ZrSnTe4 (space group P2/m) by r2SCAN (remark: doubtful: it includes the strain energy of another functional's geometry) => formation energy -0.56 eV/atom
In2TeS4 (space group C2/m) by PET-MAD-S 1.6+D3(BJ) (machine-learned potential) => formation energy -0.55 eV/atom
MoSiSb (space group I4mm) by PBEsol => formation energy -0.02 eV/atom
RbVBr6 (space group C2/m) by N12 => formation energy -0.86 eV/atom
SrCaAg4S4 (space group C2/m) by PET-OMAD-S+D3(BJ) (machine-learned potential) => formation energy -0.99 eV/atom
Au5Li (space group P4/mmm) by SOGGA => formation energy -0.15 eV/atom
Sr3AsFBr2 (space group P4/mmm) by r2SCAN => formation energy -2.35 eV/atom
InGa2AlP4 (space group I-4) by r2SCAN => formation energy -0.53 eV/atom
MnSiO3 (space group Pmma) by r2SCAN+rVV10 (remark: not the ground state) => formation energy -2.52 eV/atom; vs experiment: MnSiO3 (P-1): formation enthalpy = -302.5 kcal/mol (298 K)
La2CF2 (space group P-3m1) by r2SCAN+SOC => formation energy -2.57 eV/atom
CaCdBi2S4Br2 (space group C2/m) by MS-B86bl => formation energy -0.84 eV/atom
Ga2Al2AsSb3 (space group R3m) by LDA (remark: doubtful: it includes the strain energy of another functional's geometry) => formation energy -0.15 eV/atom
Ag2Au2Al (space group C2/m) by vdW-DF-cx (remark: doubtful: it includes the strain energy of another functional's geometry) => formation energy -0.18 eV/atom
Ti4AlSiN2 (space group P-6m2) by r2SCAN => formation energy -1.31 eV/atom
HgSiF6 (space group R-3) by LDA (remark: doubtful: it includes the strain energy of another functional's geometry) => formation energy -2.78 eV/atom
CuHf3N4 (space group Pm-3m) by BEEF-vdW => formation energy -1.22 eV/atom